HF2⁻-induced Si–Si cleavage of SiHF2-SiH3 in water (cluster model for Si), 3 further explicit waters, etchant at 1 mol/L, associative path / ωB97M-V/SMD//B3LYP-D4 (remark: this method missed its lab check) / gas-phase electronic component of the free-energy barrier at 25 °C: 132.8 kJ/mol / continuum solvation correction ΔΔG_solv to the free-energy barrier at 25 °C: -75.8 kJ/mol / ZPE part of the Gibbs barrier (25 °C): 0.4 kJ/mol / ΔH‡_thermal (25 °C, excl. ZPE): -4.2 kJ/mol / entropy term (-TΔS) of the free energy barrier at 25 °C: 9.0 kJ/mol